First-principles data

With HSE06 on r2SCAN geometries, we obtain for an O atom (bonded to 1 In, 2 Ga and 1 Zn; 3.41 Å from the defect) at interstitial H (charge -1; as a hydroxyl; nearest metals Zn at 2.5 Å, Zn at 2.6 Å, In at 2.6 Å, In at 2.8 Å and Ga at 2.9 Å) in amorphous InGaZnO4 (remark: such values missed their lab check; a learned potential made the glass; metals trap two of the electrons, and in HSE06 such forms are almost never as stable as charge +1; includes a lasting rearrangement of the glass) a C_Q (e²qQ/h) of ¹⁷O of 2.32 MHz.